First-principles data

crystal; symmetry; case; functional; remark; result; expt.
SeTe2Zn3 (010); Cc, No. 9; outermost layer Zn, subsurface 2 Te, from the bulk band edges; DFT-HSE06; -; ionization energy 5.75 eV; -
Hg2GeSiAs4; I-4; (001) surface, ending in half a plane of As over HgSi and, on the other side, ending in half a plane of As over HgGe; r²SCAN+rVV10; -; "mean surface energy 0.79 J/m²; mean tensile surface stress averaged over directions 1.1 N/m"; -
CaV1.5Rh0.5O4; P2_1/c, No. 14; random alloy; r²SCAN+U; -; volume 10.7 Å³ per atom; -
Bi4S5Se; C2/m, No. 12; Va_S, Wyckoff 4i, x = 0.33, y = 0, z = 0.65, growth conditions giving the defect its lowest formation energy; r²SCAN+rVV10 with HSE06 band edges; further charges may be stable; "formation energy with Fermi level at valence band top (charge +2) -1.87 eV; formation energy with Fermi level at valence band top (charge +1) -0.88 eV; formation energy with Fermi level at valence band top (charge 0) 0.10 eV"; -
fluorite calcium difluoride; -; La_Ca; PBE0; -; transition level above valence band (+1/0) 9.01 eV; -
AsGeS; Pnna, No. 52; N_S; r²SCAN+rVV10 with HSE06 band edges; -; emission width at 300 K (electron capture at charge 0) 0.33 eV; -
pseudocubic P4Si3; P-43m, No. 215; Va_Si, under the most favorable growth conditions for the defect; r²SCAN with HSE06 band edges; further charges may be stable; "formation energy with Fermi level at valence band top (charge +3) 2.44 eV; formation energy with Fermi level at valence band top (charge 0) 1.56 eV; formation energy with Fermi level at valence band top (charge -1) 3.36 eV"; -
tetragonal lead monoxide; -; Cl_O, under the most favorable growth conditions for the defect; r²SCAN+rVV10 with HSE06 band edges; further charges may be stable; "formation energy with Fermi level at valence band top (charge +1) 0.61 eV; formation energy with Fermi level at valence band top (charge -1) 4.61 eV"; -
rock salt strontia (100); Fm-3m, No. 225; outermost layer SrO, subsurface SrO, from the bulk band edges; DFT-r2SCAN; -; electron affinity 0.14 eV; SrO (Fm-3m): electron affinity 1 eV
LaO12Sb5 (0001); R-3m, No. 166; outermost layer a half-occupied layer of La, subsurface Sb, from the bulk band edges; DFT-r2SCAN; -; ionization energy 6.21 eV; -
sinnerite (As4Cu6S9); -; As_i, under the most favorable growth conditions for the defect; r²SCAN with HSE06 band edges; further charges may be stable; "formation energy with Fermi level at valence band top (charge +3) 2.10 eV; formation energy with Fermi level at valence band top (charge +2) 2.30 eV; formation energy with Fermi level at valence band top (charge +1) 1.99 eV; formation energy with Fermi level at valence band top (charge -1) 2.15 eV"; -
Cu2HgS3SiTe; Cm, No. 8; Al_Si, under the most favorable growth conditions for the defect; r²SCAN with HSE06 band edges; further charges may be stable; formation energy with Fermi level in mid gap 0.62 eV; -
gadolinium oxide bromide; P4/nmm, No. 129; neutral Va_Br, Br-rich; r²SCAN+rVV10; -; "unrelaxed formation energy 4.25 eV; change of net moment 1 μB"; -
BaFPZn; P4/nmm, No. 129; H_i, under the most favorable growth conditions for the defect; r²SCAN with HSE06 band edges; -; formation energy with Fermi level in mid gap 1.08 eV; -
Ir2Mg3PdY3 (11-20); P-62m, No. 189; outermost layer 2 Mg, subsurface Ir2Pd; DFT-r2SCAN; -; work function 3.59 eV; -
TiVO4; C2/m; (110) surface, ending in O over O and V; r²SCAN+U; -; outer atoms move out from slab middle (O) 0.02 Å; -